DFT results

Formula; Space group; Functional; Formation energy from the elements [eV/atom]
Ga3Cu12Mn; No. 123; DFT (r2SCAN); -0.07
InZn3CuS5; No. 1; DFT (r2SCAN); -0.84